| compound | symmetry | system | method | result |
|---|---|---|---|---|
| rutile germanium(IV) oxide | P4$_2$/mnm | -3.6% biaxial strain in the (001) plane, other dimensions held | DFT (PBEsol) | strain energy per atom 41.48 meV atom⁻¹; average in-plane stress (σ$_{xx}$ + σ$_{yy}$)/2 (tensile > 0) -21.51 GPa |
| wurtzite zinc monosulfide | - | +0.75% biaxial strain in the (0001) plane | DFT (PBE) | strain energy per atom 0.976 meV atom⁻¹; average in-plane stress (σ$_{xx}$ + σ$_{yy}$)/2 (tensile > 0) 1.054 GPa |
| 2H-carborundum | P6$_3$mc | -0.5% biaxial strain in the (10-10) plane | DFT (PBE) | strain energy per atom 1.127 meV atom⁻¹; average in-plane stress (σ$_{xx}$ + σ$_{yy}$)/2 (tensile > 0) -2.740 GPa |
| B2 PdCu | Pm$\bar{3}$m | +2% uniaxial strain along [110] | MEAM (force field) | strain energy per atom 1.169 meV atom⁻¹; uniaxial stress (tension positive) 1.610 GPa |
| clausthalite (lead monoselenide) | - | +1.2% uniaxial strain along [001] | DFT (PBEsol) | strain energy per atom 1.614 meV atom⁻¹; uniaxial stress (tension positive) 1.515 GPa |
| antifluorite dilithium selenide | Fm$\bar{3}$m | -1% uniaxial strain along [111] | DFT (PBEsol) | strain energy per atom 0.365 meV atom⁻¹; uniaxial stress (tension positive) -0.684 GPa |
| Na$_2$HgO$_2$ | I4/mmm | -4.5% biaxial strain in the (001) plane, other dimensions held | PBE+D3 | strain energy per atom 18.41 meV atom⁻¹; average in-plane stress (σ$_{xx}$ + σ$_{yy}$)/2 (tensile > 0) -4.788 GPa |
| AlBNAs | R3m | -3% uniaxial strain along [0001] | PET-OMAD-S+D3(BJ) (machine-learned potential) | strain energy per atom 10.93 meV atom⁻¹; uniaxial stress (tension positive) -9.988 GPa |
| boron nitride | Fmm2 | -1% biaxial strain in the (010) plane | DFT-LDA | strain energy per atom 6.317 meV atom⁻¹; average in-plane stress (σ$_{xx}$ + σ$_{yy}$)/2 (tensile > 0) -11.80 GPa |
| K4ZnAs2 | R-3m | +2% biaxial strain in the (0001) plane, other dimensions held | DFT (PBEsol) | strain energy per atom 3.109 meV atom⁻¹; average in-plane stress (σ$_{xx}$ + σ$_{yy}$)/2 (tensile > 0) 0.718 GPa |
| rhombohedral barium metatitanate | - | +1.5% uniaxial strain along [0001] | PET-MAD-S 1.6 (machine-learned potential) | strain energy per atom 2.044 meV atom⁻¹; uniaxial stress (tension positive) 3.270 GPa |
| zinc-blende indium monophosphide | - | -0.5% biaxial strain in the (001) plane | DFT-LDA | strain energy per atom 0.372 meV atom⁻¹; average in-plane stress (σ$_{xx}$ + σ$_{yy}$)/2 (tensile > 0) -0.478 GPa |
| cadmium metaarsenate | P$\bar{3}$1m | +2.25% uniaxial strain along [0001] | PET-OMAD-S (machine-learned potential) | strain energy per atom 2.324 meV atom⁻¹; uniaxial stress (tension positive) 2.925 GPa |
| InAl$_2$NAs$_2$ | I$\bar{4}$m2 | -1% biaxial strain in the (001) plane | DFT (PBE) | strain energy per atom 1.557 meV atom⁻¹; average in-plane stress (σ$_{xx}$ + σ$_{yy}$)/2 (tensile > 0) -1.268 GPa |
| lead(II) titanate | P4mm | +3% biaxial strain in the (001) plane, other dimensions held | DFT (PBEsol) | strain energy per atom 21.98 meV atom⁻¹; average in-plane stress (σ$_{xx}$ + σ$_{yy}$)/2 (tensile > 0) 8.883 GPa |
| InBPSb | R3m | +3% biaxial strain in the (0001) plane, other dimensions held | PET-OMat-S (machine-learned potential) | strain energy per atom 18.67 meV atom⁻¹; average in-plane stress (σ$_{xx}$ + σ$_{yy}$)/2 (tensile > 0) 4.150 GPa |